DFT results

| Formula | Space group | System | Theory | Remark | Top optical phonon [cm⁻¹] |
|---|---|---|---|---|---|
| rhombohedral Ga7P3As4 | R3m | - | r²SCAN | without LO-TO splitting | 377 |
| monoclinic YLu3Sb2Te2 | Cm | - | SevenNet-0 (machine-learned potential) | without LO-TO splitting | 154 |
| hexagonal ordered RbGaSi0.5Ge0.5 | P-6m2 | ε_biax = +3% in the (0001) plane, all other strains zero | LDA | without LO-TO splitting | 311 |
| PbSnSSe | R3m | - | rev-vdW-DF2 | without LO-TO splitting | 218 |
| monoclinic Ir4Mg4AlB (iridium magnesium aluminum boride) | C2/m | - | PET-OMAD-S (machine-learned potential) | without LO-TO splitting | 684 |
| trigonal Pd-Cd compound PdCd2 | P-3m1 | - | SevenNet-0 (machine-learned potential) | without LO-TO splitting | 156 |
| MnFe2Co | R-3m | - | MACE-MPA-0 (machine-learned potential) | without LO-TO splitting | 215 |
| CsNa2SbO4 | I-42m | - | SevenNet-0+D3(BJ) (machine-learned potential) | without LO-TO splitting | 698 |